Computed values

| crystal | space group | case | method | remark | result |
|---|---|---|---|---|---|
| alpha-Al2O3 | R-3c | C on O's site, charge +2, atom: Al with 5 O at 1.78 to 2.01 Å and 1 C at 2.06 Å, 2.0 Å from the defect | HSE06 ΔSCF on r²SCAN geometries | such values missed their lab check, which had only other elements | Al 2p core-electron binding energy shift (ΔCEBE) relative to the pristine lattice 0.76 eV |
| Ti3AlC(001)/a-HfO2/Ti3AlC(001) MIM structure | - | Al atom (bonded to 7 Ti at 2.64 to 2.84 Å, 1 Al at 2.83 Å and 1 Hf at 3.12 Å; bonded to the added Al; in the electrode's outer plane) at Al on Ti's site (in the electrode's outer plane) in a stack | PBEsol ΔSCF on r²SCAN geometries | atoms' shifts narrowly missed their lab check; one small model of the interface; the stack's own moments are left out; the frozen core made Al's shifts 12% off in test molecules | Al 2p XPS chemical shift from the mean line of the electrode interior in the defect-free stack -0.41 eV; initial-state (IS) core-level shift ΔEIS of Al 2p, with the mean binding energy inside the electrode of the defect-free system taken as zero -0.32 eV; Al 2p final-state shift vs. the mean peak position in the electrode interior in the absence of the defect -0.09 eV |
| Al0.25Ga0.75N grown pseudomorphically on GaN(0001) | - | Al atom (bonded to 4 N at 1.83 to 2.29 Å; 2.7 Å from the defect's centre; 1.7 Å into the Al0.25Ga0.75N from the interface at the N face (000-1) of GaN) at an N vacancy (charge +3; 0.9 Å into the GaN from the interface at the N face (000-1) of GaN) in a stack | HSE06 ΔSCF | atoms' shifts narrowly missed their lab check; one small model of the interface; the alloy is an ordered stand-in; the frozen core made Al's shifts 12% off in test molecules | ΔBE(Al 2p) vs. the interior average of defect-free Al0.25Ga0.75N 1.61 eV |
| Al2O3 on Ge(001) | - | Al atom (bonded to 5 O at 1.80 to 2.18 Å; 6.0 Å into the amorphous Al2O3 from the interface) in a stack | r²SCAN ΔSCF on HSE06 geometries | atoms' shifts narrowly missed their lab check; one small model of the interface; the frozen core made Al's shifts 12% off in test molecules | Al 2p core-level shift with respect to the mean binding energy in the a-Al2O3 interior 0.40 eV |
| HfZrO4 | Pc | Al on Zr's site, polar orthorhombic phase, Hf and Zr in alternate (001) planes, charge -1, atom: Al with 6 O at 1.90 to 2.11 Å, part of the defect | PBEsol ΔSCF on r²SCAN geometries | such values missed their lab check, which had only other elements | ΔEB(Al 2p) relative to Al_Hf (q = -1) 0.01 eV |
| Al2O3/GaAs(001) stack (As-terminated substrate) | - | Al atom (bonded to 5 O at 1.74 to 2.08 Å; 5.2 Å into the amorphous Al2O3 from the interface) in a stack | PBEsol ΔSCF on HSE06 geometries | atoms' shifts narrowly missed their lab check; one small model of the interface; the frozen core made Al's shifts 12% off in test molecules | Al 2p core-level shift with respect to the mean binding energy in the a-Al2O3 interior 0.07 eV; initial-state Al 2p CLS (vs. a-Al2O3 interior average) 0.04 eV; core-hole screening contribution to the Al 2p shift with respect to the average line in the interior of the amorphous Al2O3 0.03 eV |
| amorphous HfO2 on an amorphous Al2O3 substrate | - | Al atom (bonded to 4 O at 1.75 to 1.80 Å; 1.6 Å from the defect's centre; 0.9 Å into the amorphous Al2O3 from the interface) at an O vacancy (charge +2; 1.0 Å into the amorphous Al2O3 from the interface) in a stack | HSE06 ΔSCF | atoms' shifts narrowly missed their lab check; one small model of the interface; includes a wider rearrangement of the stack; the frozen core made Al's shifts 12% off in test molecules | Al 2p core-level shift (CLS) referenced to the same atom in the defect-free cell 0.73 eV |
| amorphous Al2O3 on an amorphous InGaZnO4 substrate | - | Al atom (bonded to 3 O at 1.76 to 1.78 Å and 1 N at 1.82 Å; bonded to the added N; 0.5 Å into the amorphous Al2O3 from the interface) at an O vacancy with added NH (charge 0; 1.2 Å into the amorphous InGaZnO4 from the interface) in a stack | HSE06 ΔSCF | atoms' shifts narrowly missed their lab check; one small model of the interface; the frozen core made Al's shifts 12% off in test molecules | Al 2p chemical shift from the average binding energy in the bulk-like region of the amorphous Al2O3 in the absence of the defect -0.41 eV |
| zinc-blende AlAs | F-43m | vacancy of As, charge +3, atom: Al with 3 As at 2.39 Å, 3.1 Å from the defect | r²SCAN ΔSCF | such values missed their lab check, which had only other elements | Al 2p core-electron binding energy shift (ΔCEBE) relative to the pristine lattice 1.43 eV; Al 2p BE shift due to initial-state effects, relative to the perfect lattice 1.46 eV; final-state term of the Al 2p CLS (referenced to the defect-free bulk) -0.03 eV |
| cation-terminated In0.5Ga0.5As(001)/Al2O3 heterostructure | - | Al atom (bonded to 3 O at 1.79 to 1.86 Å and 1 Al at 2.69 Å; 1.6 Å from the defect's centre; 5.4 Å into the amorphous Al2O3 from the interface) at an O vacancy (charge 0; 5.8 Å into the amorphous Al2O3 from the interface) in a stack | r²SCAN ΔSCF on HSE06 geometries | atoms' shifts narrowly missed their lab check; one small model of the interface; the alloy is an ordered stand-in; the frozen core made Al's shifts 12% off in test molecules | Al 2p core-level shift (CLS) referenced to the same atom in the defect-free cell -0.90 eV |
| c-Si | - | Al-As pair (AlSi–AsSi), charge 0, atom: Al with 3 Si at 2.41 Å and 1 As at 2.48 Å, part of the defect | r²SCAN ΔSCF | such values missed their lab check, which had only other elements; one k-point can split like atoms by about 0.3 eV | ΔEB(Al 2p) relative to Al_Si (q = -1) 0.82 eV; initial-state contribution to the Al 2p core-level shift relative to substitutional Al on the Si site in charge state -1 0.78 eV; core-hole screening contribution to the Al 2p binding-energy shift with respect to substitutional Al_Si with charge -1 0.04 eV |
| amorphous Al2O3 on an amorphous In3GaZn2O8 substrate | - | Al atom (bonded to 4 O at 1.74 to 1.88 Å; 2.7 Å from the defect's centre; 5.0 Å into the amorphous Al2O3 from the interface) at an O vacancy with added N (charge +1; 5.2 Å into the amorphous Al2O3 from the interface) in a stack | r²SCAN ΔSCF on HSE06 geometries | atoms' shifts narrowly missed their lab check; one small model of the interface; includes a wider rearrangement of the stack; the frozen core made Al's shifts 12% off in test molecules | Al 2p chemical shift from the average binding energy in the bulk-like region of the amorphous Al2O3 in the absence of the defect 0.31 eV |